DFT (PBEsol) run on PbZn3Se2Te2 (space group Cm, monoclinic), +1.2% biaxial strain parallel to (010) finished: calculated E_gap = 0.80 eV
DFT (PBEsol) run on ordered Ga0.2Al0.8P0.8As0.2 (space group R3m, rhombohedral), 8 GPa finished: directionally averaged hole effective mass (harmonic mean) = 0.342 mₑ